[DFT-PBEsol] Mg2Ta2Mo3N8 (110) surface [Cmc21, No. 36]: E_vac − EF = 3.6 eV
[DFT-r2SCAN] Ta3Sb (001) surface [P4/nmm, No. 129]: E_vac − EF = 4.5 eV
[DFT-r2SCAN] MgPd4 (231) surface [I4/m, No. 87]: E_vac − EF = 4.5 eV
[DFT-r2SCAN] TaNiB2 (131) surface [Cmcm, No. 63]: E_vac − EF = 4.8 eV
[DFT-r2SCAN] YRh5 (21-30) surface [P6/mmm, No. 191]: E_vac − EF = 4.1 eV
[DFT-r2SCAN] Nb3ReOs [R-3m], (11-26) surface: E_vac − EF = 3.9 eV
[DFT-r2SCAN] Ca3Y2Ge5 [Cmcm], (010) surface, another cut: E_vac − EF = 2.1 eV
[DFT-r2SCAN] Fe3GaSi2 [P6/mmm], (20-21) surface: E_vac − EF = 4.6 eV